formula, case, method, shortest V-Mo distance from the solute [Å], q_Bader of the V solute [e], V_Voronoi of the V solute [Å^3]
"V in bcc Mo at the Σ = 3 symmetric tilt boundary, GB plane (112), rotation axis [11̄0]", "energetically preferred site, 0.73 nm² of boundary area per solute atom", r2SCAN, 2.69, 0.74, 15.4